DFT results

| Crystal | Symmetry | Case | Method | Result |
|---|---|---|---|---|
| ordered Sc0.5Al0.5N | No. 8 | - | HSE06 hybrid DFT | theoretical largest gap near E_F 4.523 eV; theoretical electronic gap between occupied and empty levels 4.523 eV |
| ordered Mg0.5Zn0.5Te(11-20) | No. 156 | 8.8 Å thick | PET-MAD-S 1.6 (machine-learned potential) | E_surf 0.30 J/m² |